Task: estimate the DFT (LDA) result for chromium tin sulfide (Cr4SnS8) (F-43m).
Answer: net magnetic moment μ 0.90 μB/atom

Q: What does hybrid DFT (HSE06) give for the (101) face of CoPt5 intermetallic (P4/mmm) (d_slab = 10.6 Å)?
A: The net magnetic moment μ is 0.68 μB/atom.

Q: What does BEEF-vdW give for mercury iridium chloride (HgIrCl6) (C2)?
A: The net magnetic moment μ is 0.11 μB/atom.

Task: estimate the DFT (r2SCAN) result for manganese copper iron germanide (Mn3CuFe2Ge6) (C2/m).
Answer: net magnetic moment μ 0.88 μB/atom